Computed values

Pd2Si (dipalladium silicide) (P-62m), (20-21) face, outer planes as cut: Pd/Pd/Si/Pd at depths of 0.0/0.6/0.7/1.0 Å by RPBE//rev-vdW-DF2 (remark: not checked against measurements) → surface energy per unit area (at mid-range chemical potentials) 1.18 J m-2
monoclinic zirconium oxide, interstitial In (In_i), in the lowest form on its migration path by DFT (PBEsol) (remark: a rival form or path lies close; not checked against measurements) → lowest diagonal component of the elastic dipole tensor in its principal axes, for charge state +3 and a Fermi level at the valence band edge (positive if it swells the crystal) 4.1 eV, median eigenvalue of Pij for q = +3 and EF = Ev (positive = lattice expansion) 17.1 eV, largest elastic dipole eigenvalue at charge +3, Fermi energy at the valence-band maximum (positive if the lattice expands) 26.3 eV
isolated neutral Ta–Tl diatomic system, lowest electronic state found by scalar-relativistic r2SCAN → highest occupied molecular orbital energy at a separation of 0.45 Å -4.39 eV, highest occupied molecular orbital energy at a separation of 0.5 Å -3.18 eV, highest occupied molecular orbital energy at a separation of 0.6 Å -3.52 eV, highest occupied molecular orbital energy at a separation of 0.7 Å -5.17 eV, highest occupied molecular orbital energy at a separation of 0.8 Å -4.45 eV, highest occupied molecular orbital energy at a separation of 0.9 Å -4.41 eV
an adlayer of SiF on Si-terminated TiSi(210) (axes b < c < a), 0.97 nm² cell by rev-vdW-DF2 (remark: not checked against measurements) → mean formation energy per adsorbate at 1.0 per nm², referenced to HF(g), SiH4(g) and H2(g) -1.12 eV, mean formation energy per adsorbate at 6.2 per nm², referenced to HF(g), SiH4(g) and H2(g) -1.54 eV, mean formation energy per adsorbate at 8.2 per nm², referenced to HF(g), SiH4(g) and H2(g) -1.50 eV, mean formation energy per adsorbate at 10.3 per nm², referenced to HF(g), SiH4(g) and H2(g) -1.47 eV, mean formation energy per adsorbate at 12.3 per nm², referenced to HF(g), SiH4(g) and H2(g) -1.36 eV, mean formation energy per adsorbate at 13.3 per nm², referenced to HF(g), SiH4(g) and H2(g) -1.25 eV
dangling bond on a Si atom back-bonded to three Si atoms, with F added, near the interface between HfO2 and Si(001), 0.6 Å into the Si from interface 1, the upper (001) face of Si against HfO2 by r2SCAN meta-GGA (remark: one site in one model; shallow levels aren't counted; a lower structure may be missing) → Fermi-level-independent charge state within the band gap of Si 0.00 e
solid ZnF2 (P42/mnm), etch reaction ZnF2(s) + H(Me2amd)(g) → ZnF(Me2amd)(g) + HF(g) (Me2amd = N,N'-dimethylacetamidinate) by ωB97M-V//r2SCAN+rVV10 (remark: only r2SCAN+rVV10 has a lab check's verdict) → overall reaction energy per atom removed 2.59 eV
the gas-phase dissociative electron attachment e⁻ + Ti(NCO)4 → Ti(NCO)3 + NCO⁻ by ωB97M-V//ωB97X-D3(BJ) (remark: not checked against measurements) → thermochemical onset at 0 K 0.41 eV
gas-phase dissociative electron attachment e⁻ + Ir(MeCp)(C4H6) → Ir(MeCp)⁻ + 1,3-C4H6, ligand: butadiene by ωB97M-V//ωB97X-D3(BJ) (remark: not checked against measurements) → thermochemical onset at 0 K 3.65 eV
Al (aluminium) (Fm-3m), (111) cleavage through a layer of substitutional W on Al sites, 3.63 W per nm² or 1 per 4 primitive cells of the plane, neutral cell, cut between atomic planes 2.30 Å apart, with W on the relaxed surface after cleaving by r2SCAN meta-GGA → work function Φ (of the face with W) 4.19 eV
amorphous In-Ga-Zn-O (In:Ga:Zn = 4:1:1), O atom (bonded to 4 In at 2.10 to 2.31 Å), defect-free, quenched sample 2 by LAK on r2SCAN geometries (remark: such values missed their lab check; a learned potential made the glass; the sign means little, as η is near 1) → C_Q(¹⁷O) -2.27 MHz
MoPt2Si3 (Pmc21), r2SCAN structure, axes a < c < b by r2SCAN with spin–orbit coupling + Boltzmann transport with a constant mean free path (remark: not checked against measurements) → transverse orbital magnetoresistance ratio averaged over three axes for field times mean free path of 100 T nm 1.2 %, transverse orbital magnetoresistance ratio averaged over three axes for field times mean free path of 1000 T nm 34 %, orbital LMR at B × MFP = 100 T nm (mean of three axes) 0.23 %, orbital LMR at B × MFP = 1000 T nm (mean of three axes) 4.9 %
interstitially incorporated Cu in H-containing amorphous SiOCN (11% H), charge 0, mean over cells' lowest sites by r2SCAN meta-GGA (remark: not checked against measurements; the glass is a bond-switching model) → dissolution energy relative to bulk Cu 2.02 eV, solution energy relative to a free Cu atom -1.88 eV
W(110) with 5.3 Cl per nm² on its terrace, etch step *WO2 + *Cl → WO2Cl(g) (the W is an adatom, and takes Cl from the terrace), 1.13 nm² cell by transition-state theory on RPBE//r2SCAN+rVV10 (remark: not checked against measurements; the products lie above the transition state) → log10 of the rate constant for crossing the barrier (in s⁻¹) at 25 °C -1.1, log10 of the rate constant for crossing the barrier (in s⁻¹) at 250 °C 5.0, log10 of the rate constant for crossing the barrier (in s⁻¹) at 600 °C 8.2
rearranged hydroxylated h-La2O3(0001) (OH-terminated) + 0.8 adsorbed HCl/nm², 1.20 nm² cell by r2SCAN+rVV10 → q_O from Bader analysis before modification, averaged over surface O that will bond to 1 added H -1.34 e, q_O from Bader analysis, averaged over surface O with 1 bonded added H, after modification -1.31 e, mean interatomic distance, prior to modification, along the O–La back bonds that stay intact, for surface O binding 1 added H 2.308 angstrom, mean bond distance from surface O carrying 1 added H to its back-bonded La neighbors, intact bonds, after modification 2.497 angstrom
low-density amorphous structure of InGaZnO4 at 5.24 grams per cubic centimetre, O atom (bonded to 2 In and 2 Zn at 2.00 to 2.35 Å), defect-free, quenched sample 7 by r2SCAN meta-GGA (remark: such values missed their lab check; a learned potential made the glass; the sign means little, as η is near 1) → C_Q(¹⁷O) -1.72 MHz, electric field gradient asymmetry parameter 1
amorphous In-Ga-Zn-O (In:Ga:Zn = 5:1:3), O atom (bonded to 3 In; 2.99 Å from the defect) at an O vacancy holding one H (charge -1; as H on metal; the missing O was bonded to 1 Ga and 2 Zn; nearest metals Zn at 2.0 Å, Zn at 2.0 Å, Ga at 2.1 Å, In at 2.6 Å and Ga at 3.3 Å) by r2SCAN meta-GGA (remark: not checked against measurements; a learned potential made the glass; metals trap two of the electrons, and in HSE06 such forms are almost never as stable as charge +1; without the cell's charged background, about 0.2 eV higher per unit of positive charge; with the core hole its sign may differ) → initial-state O 1s binding energy relative to the average for oxygen in the defect-free film -0.28 eV, initial-state oxygen 1s core-electron binding energy minus that of the same atom without the defect -0.12 eV
isolated neutral Li–Te diatomic system, lowest electronic state found, spin-unrestricted by scalar-relativistic r2SCAN → spin-squared expectation value ⟨S²⟩ at 0.8 Å 0.76, spin-squared expectation value ⟨S²⟩ at 0.9 Å 0.76, spin-squared expectation value ⟨S²⟩ at 1 Å 0.76, spin-squared expectation value ⟨S²⟩ at 1.1 Å 0.76, spin-squared expectation value ⟨S²⟩ at 1.2 Å 0.76, spin-squared expectation value ⟨S²⟩ at 1.3 Å 0.76
Au_3 cluster on the clean distorted cubic TaN(100) surface, lowest form found, unreacted with the surface by DFT (PBEsol) (remark: the same calculation in r2SCAN+rVV10 missed its lab check; a soft, vacancy-free slab, unlike the real crystal) → −E_form per atom of the adsorbed cluster, relative to isolated adatoms (positive = stable) 0.23 eV, adatom detachment energy (one atom, final state an isolated adatom) 0.38 eV, excess energy per atom relative to the bulk metal 0.43 eV, Eb = (E_slab + n E_atom − E_cluster/slab)/n 3.30 eV
gaseous Sb(NH2)2⁺, singlet, cation of: diamidoantimony by ωB97X-D3(BJ) → zero-point energy 1.414 eV, lowest harmonic wavenumber ν̃_min 241 1/cm, highest harmonic frequency ω_max 3679 1/cm
the gas-phase dissociative ionization e⁻ + Hacnac → acnac + H⁺ + 2 e⁻, parent molecule: 4-methylamino-3-penten-2-one, acnac: the neutral radical of the 4-methylamino-3-penten-2-onato ligand by CCSD(T)//ωB97X-D3(BJ) → thermochemical onset at 0 K 17.64 eV
an adlayer of tmm on Ru(10-15), 1.35 nm² cell, tmm: trimethylenemethane by rev-vdW-DF2 → φ (coverage 3.7 nm⁻²) 4.03 eV, Δq_Bader per adsorbate (mean, negative for electron gain) at 3.7 nm⁻² -0.50 e
zinc-blende GaAs (F-43m), Co on Ga's site, charge -1, 3 unpaired electrons, no free-carrier scattering by HSE06 (partly with r2SCAN force constants) + T-matrix and Boltzmann transport (remark: the same calculation in r2SCAN missed its lab check on dopants that give free carriers; the defect's scattering is probably a little low; leaves out scattering by the defect's spin or reorientation; the change in the bonds probably reaches beyond the atoms calculated) → κ_lat(300 K) at a defect concentration of 1×10¹⁷ cm⁻³ 46.2 W/m-K, κL at room temperature with 1 × 10¹⁸ defects/cm³ 46.1 W/m-K, κ_lat(300 K) at a defect concentration of 1×10¹⁹ cm⁻³ 45.5 W/m-K, phonon thermal conductivity at room temperature and a defect density of 1 × 10²⁰ cm⁻³ 40.5 W/m-K, phonon heat conductivity for 1 × 10²¹ defects per cubic centimeter at room temperature 24.0 W/m-K
Σ75 (3 -4 0)/(2 -11 10) asymmetric GB (52.2°) of CsCl-type RuAl with Al occupying Ru sites, lowest arrangement found, 1.5 antisite atoms per nm² by LAK + Landauer transport (remark: the same calculation in r2SCAN missed its lab check on pure metals' clean boundaries; includes any change in the boundary's own structure) → excess specific resistance relative to the clean boundary 0.219 fΩ m²
OH overlayer on Pt(111), 1.29 nm² cell by rev-vdW-DF2 (remark: at best metastable in rev-vdW-DF2; lies above a mixture of thinner and denser layers in rev-vdW-DF2) → φ (coverage 4.7 nm⁻²) 6.14 eV, Δq_Bader per adsorbate (mean, negative for electron gain) at 4.7 nm⁻² -0.35 e
Pb2ZrTiO6 (lead zirconate titanate 50/50) (R3m), W dopant on a Pb site (W_Pb), on the 3a site with 9 O neighbours at a mean 2.77 Å by DD-RSH-CAM (remark: spin-orbit coupling matters here, and is left out; less sure for a partly filled d or f shell) → (0/2+) CTL above the VBM 3.16 eV, (0/2+) CTL below the CBM 1.23 eV, (3-/0) CTL above the VBM 3.27 eV, (3-/0) CTL below the CBM 1.11 eV, (4-/3-) CTL above the VBM 4.03 eV, (4-/3-) CTL below the CBM 0.36 eV
MgCl2(10-14), reaction Mg(hfac)* + Cl* + Hhfac(g) → Mg(hfac)2* + HCl(g) at a top Mg atom (originally bonded to 5 Cl), 1.56 nm² cell by RPBE//r2SCAN+rVV10 (remark: not checked against measurements) → ligand-uptake reaction energy 0.47 eV
the aqueous equilibrium [Cu(H2O)6]²⁺ + C3H2O4²⁻ ⇌ [Cu(C3H2O4)(H2O)3] + 3 H2O, ligand, in any protonation state: malonate by ωB97M-V/C-PCM//B3LYP-D4 with no outer waters (remark: the same calculation in ωB97M-V/SMD missed its lab check) → common logarithm of the equilibrium binding constant at 25 °C 25.6
amorphous Si3N4, surface groups: 4.3 NH2/nm² + 4.3 NH/nm², reaction N-H* + Ru(EtCp)(dmpd) → N-Ru(dmpd)* + EtCpH (Ru(EtCp)(dmpd) = (2,4-dimethylpentadienyl)(ethylcyclopentadienyl)ruthenium) at a full inhibitor layer of acetic acid (bound by AcOH + NH2* → C2H3O2* + NH3; 4.3 per nm²), less one molecule per cell,, 1.16 nm² cell, gas at 10 Pa by transition-state theory on rev-vdW-DF2//r2SCAN+rVV10 (remark: not checked against measurements; a spectator ligand has slipped on or left its metal; its edge-sharing tetrahedra may be unusually reactive; one patch of a glass that a learned potential made; the slab has a lower form; with estimated vibrations) → log10 of the net rate per site in s⁻¹ at 150 °C, ignoring competing reactions -28.0, log10 of the net rate per site in s⁻¹ at 250 °C, ignoring competing reactions -23.1, log10 of the net rate per site in s⁻¹ at 350 °C, ignoring competing reactions -19.8
Ga-Zn-O in the amorphous phase (Ga:Zn at. ratio 2:1), O atom (bonded to 3 Ga; 2.22 Å from the defect) at an O vacancy (charge 0; the missing O was bonded to 3 Ga; nearest metals Ga at 1.4 Å, Ga at 1.6 Å, Ga at 2.3 Å, Zn at 3.2 Å and Ga at 3.3 Å) by r2SCAN meta-GGA (remark: such values missed their lab check; a learned potential made the glass) → C_Q(¹⁷O) 5.89 MHz, electric field gradient asymmetry parameter 0.76
aqueous-phase oxidation of SiH(GeH3)(OH)-GeH3 (a cluster representing SiGe) at the Si-Ge bond by the HO2⁻ ion, 3 further explicit waters, etchant at 1 mol/L, multistep oxidation by B3LYP-D4/C-PCM (remark: this method missed its lab check; ωB97M-V's barriers for Ge and SiGe are far above those from measured etch rates) → Gibbs free energy increase at 25 °C between the two points that define the ωB97M-V barrier 48.2 kJ mol⁻¹
gas-phase reaction SiMe(OMe)3 + HF → SiMeF(OMe)2 + MeOH by transition-state theory on ωB97M(2)//PBE0-D3(BJ) (remark: not checked against measurements; the barrier from the reactants' complex may be much higher) → log10 of the pseudo-first-order rate coefficient (s⁻¹) at 200 °C under 100 Pa of the co-reactant -4.4, log10 of the pseudo-first-order rate coefficient (s⁻¹) at 300 °C under 100 Pa of the co-reactant -3.3, log10 of the pseudo-first-order rate coefficient (s⁻¹) at 400 °C under 100 Pa of the co-reactant -2.5
anatase TiO2(001) hydroxylated to 4.7 terminal OH groups/nm², Ti atom (in C4H12N2Ti; bonded to 2 N, and to 3 O of the surface) of the adsorbed product of the step O-H* + O-Ti(NMe2)3* → (O)2Ti(NMe2)2* + HNMe2 (earlier: Ti(NMe2)4 binds at O-H and loses NMe2 as HNMe2), coverage 0.78 per nm² by PBEsol ΔSCF on r2SCAN+rVV10 geometries (remark: its lab check passed, but had no case like this; the real surface's full reconstruction is left out; its calibration, in a metal, may not carry over; the product may have lower forms; less sure for a transition metal in a compound) → Ti 2p3/2 core-level binding energy (CLBE, from the surface's pre-adsorption vacuum level, aligned to one measured peak) 461.99 eV